First-principles data

Task: estimate the BEEF-vdW result for Lu3ScH4O4Se4 [No. 8] (remark: doubtful: it includes the strain energy of another functional's geometry).
Answer: ΔH_mix relative to LuHOSe (P21/m) and ScHOSe (P21/m) 3.461 meV atom⁻¹